Calculated properties

- sinoite (Si₂ON₂), W interstitial: r2SCAN meta-GGA Bader charge of the W atom in charge state +2 1.32 e, Bader charge of the W atom in charge state +1 0.82 e, Bader charge of the W atom in charge state 0 0.51 e, Bader charge of the W atom in charge state -1 0.13 e, Bader charge of the W atom in charge state -2 -0.30 e, Bader charge of the W atom in charge state -3 -0.28 e
- ordered Hf₀.₅Zr₀.₅O₂ in Cmmm, W substitutional on Zr: r2SCAN meta-GGA (remark: this charge state isn't settled) Bader charge of the W atom in charge state -2 1.88 e
- zincblende Ge₀.₅Si₀.₅, W substitutional on Si: r2SCAN meta-GGA (remark: this charge state isn't settled) Bader charge of the W atom in charge state -1 0.47 e
- beta-SiC, W interstitial: r2SCAN meta-GGA Bader charge of the W atom in charge state +4 1.01 e, Bader charge of the W atom in charge state +3 0.68 e, Bader charge of the W atom in charge state +1 0.25 e, Bader charge of the W atom in charge state 0 0.03 e